First-principles data

Calculations on the reaction Al(CH3)* + F* + Al(CH3)3(g) → Al(CH3)2* + AlF(CH3)2(g) at a top Al atom (originally bonded to 5 F) on (11-20) facet of α-AlF3 (periodic surface cell, 1.39 nm² in area) with r²SCAN+rVV10 (remark: not checked against measurements; a state may be metastable) yield a ligand-uptake reaction energy of 1.30 eV. With r²SCAN+rVV10, we obtain for the reaction Al* + F* + HNMe2(g) → Al(NMe2)* + HF(g) at a top Al atom (originally bonded to 3 F and 3 O) on fluorinated (0001)-oriented alpha-phase Al2O3, fluorine areal density 10.2×10¹⁴ cm⁻² (for a reconstructed variant of the surface, lateral cell area 1.37 nm²) (remark: not checked against measurements; the starting site has a lower form; the surface has many rebuilt forms, and lower ones may exist) a ligand-uptake reaction energy of 0.06 eV. Calculations on the reaction Ga* + F* + HCl(g) → GaCl* + HF(g) at a top Ga atom (originally bonded to 3 N and 3 F) on GaN(0001), with three F for every four top Ga atoms (periodic surface cell, 1.40 nm² in area) with rev-vdW-DF2//r²SCAN+rVV10 (remark: not checked against measurements; the polar slab has an unscreened field) yield a ligand-uptake reaction energy of -0.47 eV. Calculations on the reaction HfBr* + F* + HBr(g) → HfBr2* + HF(g) at a top Hf atom (originally bonded to 6 F) on HfOF2 in the amorphous phase (periodic surface cell, 1.39 nm² in area) with r²SCAN+rVV10 (remark: not checked against measurements; one site of one small amorphous model) yield a ligand-uptake reaction energy of 0.09 eV. With RPBE//r²SCAN+rVV10, we obtain for the reaction Hf(acac)* + F* + Sn(acac)2(g) → Hf(acac)2* + SnF(acac)(g) at a top Hf atom (originally bonded to 6 F) on (100) HfF4 (periodic surface cell, 1.52 nm² in area) (remark: not checked against measurements; a state may be metastable) a ligand-uptake reaction energy of 0.53 eV. Calculations on the reaction Ga(CH3)* + F* + Al(CH3)3(g) → Ga(CH3)2* + AlF(CH3)2(g) at a top Ga atom (originally bonded to 3 F and 2 O) on fluorinated β-Ga2O3(010), θ(F) = 11.6 nm⁻² (periodic surface cell, 1.37 nm² in area) with ωB97M-V//r²SCAN+rVV10 (remark: not checked against measurements; a state may be metastable; the surface is metastable, as it has a lower form) yield a ligand-uptake reaction energy of 0.09 eV. With ωB97M-V//r²SCAN+rVV10, we obtain for the reaction Ga(CH3)* + F* + Al(CH3)3(g) → Ga(CH3)2* + AlF(CH3)2(g) at a top Ga atom (originally bonded to 5 F) on GaF3 in the amorphous phase (periodic surface cell, 1.39 nm² in area) (remark: not checked against measurements; a state may be metastable; one site of one small amorphous model) a ligand-uptake reaction energy of -0.18 eV. Calculations on the reaction Sc(acac)* + F* + Sn(acac)2(g) → Sc(acac)2* + SnF(acac)(g) at a top Sc atom (originally bonded to 6 F) on hexacoordinate site on the (100) face of ScF3 (periodic surface cell, 1.62 nm² in area) with RPBE//r²SCAN+rVV10 (remark: not checked against measurements; a state may be metastable; crowded by its periodic images) yield a ligand-uptake reaction energy of 0.70 eV. With r²SCAN+rVV10, we obtain for the reaction Zr* + PMe3(g) → Zr(PMe3)* at a top Zr atom (originally bonded to already come out onto the surface, 6.4 Å from its site, and has 6 F) on fluorinated m-ZrO2(-111) with 18.0 F/nm² (for a reconstructed variant of the surface, lateral cell area 1.33 nm²) (remark: not checked against measurements; a state may be metastable; the surface has many rebuilt forms, and lower ones may exist; the surface is metastable, as it has a lower form) a ligand-uptake reaction energy of -1.38 eV. Calculations on the reaction Zn* + F* + HBr(g) → ZnBr* + HF(g) at a top Zn atom (originally bonded to 5 F) on ZnF2(110) (1.65 nm² cell) with rev-vdW-DF2//r²SCAN+rVV10 (remark: not checked against measurements) yield a ligand-uptake reaction energy of -0.44 eV. Calculations on the reaction Zn(CH3)* + F* + CH4(g) → Zn(CH3)2* + HF(g) at a top Zn atom (originally bonded to 4 F and 1 O) on fluorinated wurtzite ZnO (10-10) surface with an F coverage of 11.9 nm⁻² (periodic surface cell, 1.34 nm² in area) with rev-vdW-DF2//r²SCAN+rVV10 (remark: not checked against measurements; a state may be metastable; the surface is metastable, as it has a lower form) yield a ligand-uptake reaction energy of 1.76 eV. Calculations on the reaction Hf* + F* + Sn(acac)2(g) → Hf(acac)* + SnF(acac)(g) at a top Hf atom (originally bonded to 6 F) on (100) HfF4 (periodic surface cell, 1.52 nm² in area) with rev-vdW-DF2//r²SCAN+rVV10 (remark: not checked against measurements) yield a ligand-uptake reaction energy of -1.26 eV.